When an O atom (bonded to 1 In and 2 Ga at 1.87 to 2.20 Å) in low-density amorphous structure of InGaZnO4 at 5.24 grams per cubic centimetre (defect-free, melt-quenched sample 7) is calculated with LAK on r²SCAN geometries (remark: such values missed their lab check; a learned potential made the glass), the quadrupole coupling C_Q of ¹⁷O is 2.98 MHz. When the etch step (*NH)(*O)2SiF + HF(g) + H2O(g) → (*NH)(*O)SiF2 + *OH + H2O(g) (HF breaking the Si-O back bond, with H2O as the proton's relay; NH in place of one of the site's O neighbours) on α-cristobalite SiO2 cut along the (101) plane and hydroxylated to 4.9 Q³ Si–OH groups per nm² (supercell cross-section 1.63 nm²) is calculated with transition-state theory on rev-vdW-DF2//r²SCAN+rVV10 (remark: r2SCAN+rVV10 missed its lab check on barriers; the products lie above the transition state), the log10 of the rate constant of crossing the barrier in s⁻¹ (from the adsorbed state, 25 °C) is -9.2, the log10 of the rate constant of crossing the barrier in s⁻¹ (from the adsorbed state, 250 °C) is -0.3 and the log10 of the rate constant of crossing the barrier in s⁻¹ (from the adsorbed state, 600 °C) is 4.4.